Simulation summary

Within HSE06 hybrid DFT, Bi16O16(CO3)(SO3)7 in P1 is found to have a volume of 14.6 A^3/atom.
Within r²SCAN+rVV10, La4Ge3 in #220 is found to have an E_f of -0.98 eV atom⁻¹.
The (02-21) surface of IrSi64 in R-3m was studied in r2SCAN meta-GGA, where its E_surf equals 1.32 J/m².
ordered CuGaTe0.5S1.5 in #5 was studied in HSE06 hybrid DFT, where its calculated lowest direct bandgap equals 1.77 eV and its calculated electronic band gap Eg with SOC included equals 1.73 eV.
Within r2SCAN meta-GGA, bixbyite In2O3 (carriers: electrons, level: amset, length: 16, thickness: 5, oxide: 1, gates: 2, supply: 0.7, off: -8) is found to have a sub-threshold swing S of the n-type device of 67 mV per decade, a NMOS DIBL of 41 mV/V, an electron mobility μe in the channel direction of 434 cm2/V·s and a polar optical phonon scattering rate of channel electrons of 18.6 per ps.
Within r2SCAN meta-GGA, the (11-20) surface of ScCrO3 in R3c (on: cation) is found to have an energy of adsorption of NH3 at a metal or metalloid ion site of -1.43 eV.
Within r²SCAN+rVV10, Ag2CuPTe4 in #82 is found to have a volume of 28.2 A^3/atom.
Within r2SCAN meta-GGA, Ti7Ta8PtC16 in #2 is found to have a magnetic moment per atom of 0.00 μ_B/atom.